Calculated properties

According to r2SCAN+rVV10 with HSE06 band edges, TeO2(101) covered by AgI(100) has a valence offset (film less substrate) of 1.56 eV and a conduction offset (film less substrate) of -0.289 eV.